DFT results

## Ti5NbN6 [C2/m], (001) in-plane biaxial strain of +3%
DFT-PBE results
density of states within about 0.4 eV of the Fermi level: 0.442 states/eV per atom

## ZnC2S4 [P21/c]
rev-vdW-DF2 results
density of states within about 0.4 eV of the Fermi level: 0.275 states/eV per atom

## Co3N4 [Fd-3m]
LDA (VWN) results
density of states within about 0.4 eV of the Fermi level: 0.780 states/eV per atom

## PtSiCSn [P3m1]
DFT-r2SCAN results
density of states within about 0.4 eV of the Fermi level: 0.319 states/eV per atom

## CrFeCuGa [P4mm]
DFT (LDA) results
density of states within about 0.4 eV of the Fermi level: 0.946 states/eV per atom
largest spin moment on one atom: 2.685 μB

## Ti2SnMoS8 [C2/m], strained +1.8% in shear between [010] and [100]
DFT-PBEsol results
density of states within about 0.4 eV of the Fermi level: 0.407 states/eV per atom
energy relative to the unstrained cell: 0.758 meV/atom
shear stress: 0.655 GPa

## simple cubic antimony
DFT (LDA) results
remark: doubtful
density of states within about 0.4 eV of the Fermi level: 0.488 states/eV per atom

## HfZrN [Pm]
DFT (LDA) results
density of states within about 0.4 eV of the Fermi level: 0.485 states/eV per atom

## Sr5Al9 [R-3m], (0001) in-plane biaxial strain of -1%
DFT-PBE results
density of states within about 0.4 eV of the Fermi level: 0.461 states/eV per atom
energy relative to the unstrained cell: 1.816 meV/atom
mean in-plane stress, positive in tension: -1.058 GPa

## Ba2Au3Sb3O8 [R32], at 5 gigapascals
PBE+rVV10L results
density of states within about 0.4 eV of the Fermi level: 0.361 states/eV per atom

## Zr8Mo4CN3 [P-3m1], at 4 gigapascals
r2SCAN+SOC results
density of states within about 0.4 eV of the Fermi level: 0.876 states/eV per atom

## Ga5SbSe2Te7 [P3m1]
r2SCAN+D3(BJ) results
density of states within about 0.4 eV of the Fermi level: 0.323 states/eV per atom

## RbW2O6 [Fd-3m]
revPBE results
remark: doubtful: the average over energy may be far from the value at the Fermi level itself, and can even change the other way
density of states within about 0.4 eV of the Fermi level: 0.500 states/eV per atom

## germanium selenide [P63/mmc]
SCAN results
density of states within about 0.4 eV of the Fermi level: 0.140 states/eV per atom

## CoAgCu [P3m1], +4.5% shear strain between [11-20] and [0001]
DFT-PBEsol results
density of states within about 0.4 eV of the Fermi level: 0.848 states/eV per atom
largest spin moment on one atom: 1.639 μB
energy relative to the unstrained cell: 3.958 meV/atom
shear stress: 2.130 GPa

## skutterudite LaRu4P12
rev-vdW-DF2 results
density of states within about 0.4 eV of the Fermi level: 0.207 states/eV per atom